crystal, symmetry, functional, result
CaIrGaSi, R3m, GGA-PBEsol, ⟨ρλ⟩ (orientational average) 11.81 10⁻¹⁶ Ω m²; product of resistivity and electron mean free path in the ab plane 10.41 10⁻¹⁶ Ω m²; c-axis resistivity–mean free path product 16.12 10⁻¹⁶ Ω m²; VRH Poisson's ratio 0.298; polycrystalline longitudinal sound velocity 4.568 km s⁻¹; aggregate shear-wave velocity VS 2.452 km s⁻¹
Ba2SrZn, P4mm, GGA-PBEsol, ⟨ρλ⟩ (orientational average) 17.75 10⁻¹⁶ Ω m²; product of resistivity and electron mean free path in the ab plane 16.25 10⁻¹⁶ Ω m²; c-axis resistivity–mean free path product 21.78 10⁻¹⁶ Ω m²; VRH Poisson's ratio 0.205; polycrystalline longitudinal sound velocity 2.565 km s⁻¹; aggregate shear-wave velocity VS 1.563 km s⁻¹
InSeY2, R-3m, GGA-PBEsol, ⟨ρλ⟩ (orientational average) 18.67 10⁻¹⁶ Ω m²; product of resistivity and electron mean free path in the ab plane 19.36 10⁻¹⁶ Ω m²; c-axis resistivity–mean free path product 17.43 10⁻¹⁶ Ω m²; VRH Poisson's ratio 0.297; polycrystalline longitudinal sound velocity 4.315 km s⁻¹; aggregate shear-wave velocity VS 2.319 km s⁻¹
CNbRu, P3m1, GGA-PBEsol, ⟨ρλ⟩ (orientational average) 8.045 10⁻¹⁶ Ω m²; product of resistivity and electron mean free path in the ab plane 9.563 10⁻¹⁶ Ω m²; c-axis resistivity–mean free path product 6.106 10⁻¹⁶ Ω m²; VRH Poisson's ratio 0.381; polycrystalline longitudinal sound velocity 6.018 km s⁻¹; aggregate shear-wave velocity VS 2.643 km s⁻¹
InTaTi2, P4/mmm, r²SCAN, ⟨ρλ⟩ (orientational average) 11.07 10⁻¹⁶ Ω m²; product of resistivity and electron mean free path in the ab plane 9.214 10⁻¹⁶ Ω m²; c-axis resistivity–mean free path product 18.52 10⁻¹⁶ Ω m²; VRH Poisson's ratio 0.303; polycrystalline longitudinal sound velocity 4.760 km s⁻¹; aggregate shear-wave velocity VS 2.530 km s⁻¹
Au3Hf, I4/mmm, GGA-PBEsol, ⟨ρλ⟩ (orientational average) 11.40 10⁻¹⁶ Ω m²; product of resistivity and electron mean free path in the ab plane 9.919 10⁻¹⁶ Ω m²; c-axis resistivity–mean free path product 16.27 10⁻¹⁶ Ω m²; VRH Poisson's ratio 0.379; polycrystalline longitudinal sound velocity 3.637 km s⁻¹; aggregate shear-wave velocity VS 1.606 km s⁻¹
ZrAu2Ga, I4/mmm, GGA-PBEsol, ⟨ρλ⟩ (orientational average) 12.04 10⁻¹⁶ Ω m²; product of resistivity and electron mean free path in the ab plane 14.01 10⁻¹⁶ Ω m²; c-axis resistivity–mean free path product 9.387 10⁻¹⁶ Ω m²; VRH Poisson's ratio 0.416; polycrystalline longitudinal sound velocity 3.689 km s⁻¹; aggregate shear-wave velocity VS 1.396 km s⁻¹
Cu2Sr, P6/mmm, GGA-PBEsol, ⟨ρλ⟩ (orientational average) 14.45 10⁻¹⁶ Ω m²; product of resistivity and electron mean free path in the ab plane 12.63 10⁻¹⁶ Ω m²; c-axis resistivity–mean free path product 20.29 10⁻¹⁶ Ω m²; VRH Poisson's ratio 0.299; polycrystalline longitudinal sound velocity 3.914 km s⁻¹; aggregate shear-wave velocity VS 2.098 km s⁻¹
La2MgY, P4mm, GGA-PBEsol, ⟨ρλ⟩ (orientational average) 14.27 10⁻¹⁶ Ω m²; product of resistivity and electron mean free path in the ab plane 12.76 10⁻¹⁶ Ω m²; c-axis resistivity–mean free path product 18.71 10⁻¹⁶ Ω m²; VRH Poisson's ratio 0.240; polycrystalline longitudinal sound velocity 3.419 km s⁻¹; aggregate shear-wave velocity VS 2.000 km s⁻¹
HfMoTiZn, P4mm, GGA-PBEsol, ⟨ρλ⟩ (orientational average) 9.579 10⁻¹⁶ Ω m²; product of resistivity and electron mean free path in the ab plane 8.106 10⁻¹⁶ Ω m²; c-axis resistivity–mean free path product 15.05 10⁻¹⁶ Ω m²; VRH Poisson's ratio 0.350; polycrystalline longitudinal sound velocity 4.526 km s⁻¹; aggregate shear-wave velocity VS 2.177 km s⁻¹
VIrAl2, P4/mmm, GGA-PBEsol, ⟨ρλ⟩ (orientational average) 9.981 10⁻¹⁶ Ω m²; product of resistivity and electron mean free path in the ab plane 7.938 10⁻¹⁶ Ω m²; c-axis resistivity–mean free path product 20.57 10⁻¹⁶ Ω m²; VRH Poisson's ratio 0.329; polycrystalline longitudinal sound velocity 5.725 km s⁻¹; aggregate shear-wave velocity VS 2.888 km s⁻¹
CuMg2Ni, P4/mmm, GGA-PBEsol, ⟨ρλ⟩ (orientational average) 8.181 10⁻¹⁶ Ω m²; product of resistivity and electron mean free path in the ab plane 7.878 10⁻¹⁶ Ω m²; c-axis resistivity–mean free path product 8.864 10⁻¹⁶ Ω m²; VRH Poisson's ratio 0.316